Calculated properties

cobalt dioxide (CoO2) (Pnnm)
functional: r2SCAN+U
largest atomic magnetic moment: 0.36 μB
magnetization: 0.47 T
magnitude of the spin polarization at the Fermi level: 100 %

TiNa2S3 (C2/m)
functional: HSE06
magnetization M: 0.0 μB per atom